- Sn2Pt2S3Se5 (space group P3m1), neutral Pt vacancy (next to 6 Se), 48-atom cell, from the pure elements: rVV10 formation enthalpy 3.22 eV
- Al<sub>2</sub>Ga<sub>3</sub>P<sub>4</sub>Sb (100) (space group Imm2, no. 44), 7.9 Å slab: HSE06 mean nearest-neighbour (NN) spacing 2.370 Å, film thickness measured between the outermost atomic centers 6.730 Å, shortest interatomic distance d<sub>min</sub> 2.329 Å
- NbK<sub>2</sub>Cl<sub>2</sub>Br<sub>4</sub> (001) (space group C2/m, no. 12), 11.8 Å slab: PBEsol surface formation energy 0.07 J/m²
- Y12SiGeTe6Se4 (space group C2/m): PET-MAD-S 1.6 (machine-learned potential) volume 26.9 Å³/atom
- InYSe<sub>3</sub> (space group R3c, no. 161), neutral Y monovacancy (VY), simulation box of 30 atoms: optB86b-vdW (remark: doubtful) theoretical largest gap near E<sub>F</sub> 0.507 eV
- rhombohedral AlBiO<sub>3</sub> (space group R3c, no. 161): DD-r2SCANH theoretical largest gap near E<sub>F</sub> 4.719 eV, theoretical HOMO-LUMO energy gap ΔE<sub>HL</sub> 4.719 eV
- HgP2 (space group Pna21), (100) surface, 19.6 Å film: LDA IP 5.04 eV
- Mo2S3Te (space group Pmc21), neutral Mo-on-Te antisite, 24-atom cell: rVV10 total spin magnetic moment of the cell 2 μB, largest single-site spin moment (m<sub>max</sub>) 1.713 μB
- Ti<sub>2</sub>HfBa<sub>3</sub>O<sub>9</sub> (space group P-3m1, no. 164), Ga at the Ti position (GaTi), 1 in every 6 substituted: PBEsol ΔE<sub>sub</sub> 5.81 eV
- Au<sub>6</sub>MgBa<sub>2</sub>Si (10-10) (space group R-3m, no. 166), 7.8 Å slab: PBEsol E<sub>vac</sub> − E<sub>F</sub> 3.66 eV
- tantalum diselenide, neutral Ta on the Se site (TaSe) in a sheet, 36-site supercell, μ_Se at the Se-rich limit: PET-MAD-S 1.6 (machine-learned potential) formation enthalpy 6.73 eV
- AuFe<sub>2</sub>Hf<sub>5</sub> (space group I4/mcm, no. 140), neutral Fe on the Au site (FeAu), simulation box of 32 atoms: r2SCAN+rVV10 electronic density of states near the Fermi level (within about 0.4 eV) 0.881 states/eV per atom
- CaV2O5 (space group Pmmn): PBEsol+DMFT largest long-lived d-shell local moment in the paramagnetic state 0.990 μB, max. d-shell μ<sub>inst</sub> 1.576 μB
- GaInCaF<sub>6</sub> (space group P312, no. 149): HSE06 (remark: doubtful: it includes the strain energy of another functional's geometry) formation enthalpy -2.95 eV/atom
- Pt<sub>2</sub>RhMg<sub>3</sub> (space group P-3m1, no. 164), neutral Pt on the Mg site (PtMg) (next to 7 Pt and 1 Rh), vs. pure elements, 48 atoms/cell: r2SCAN+SOC (remark: doubtful: it includes the strain energy of another functional's geometry) formation enthalpy 1.90 eV
- Ag<sub>4</sub>Au (10-11) (space group R-3m, no. 166), 7.4 Å slab: r2SCAN mean nearest-neighbour (NN) spacing 2.829 Å, film thickness measured between the outermost atomic centers 6.557 Å, shortest interatomic distance d<sub>min</sub> 2.814 Å